First-principles data

- In-Ga-Zn oxide (amorphous, 1:4:1 metal atomic ratio), Ga atom (bonded to 4 O; 3.64 Å from the defect) at interstitial H (charge +1; as a hydroxyl; nearest metals Ga at 2.4 Å, Zn at 2.5 Å, In at 2.6 Å, In at 2.8 Å and Zn at 3.4 Å): LAK on r2SCAN geometries (remark: such values missed their lab check; a learned potential made the glass) ⁷¹Ga quadrupolar coupling constant C_Q 17.1 MHz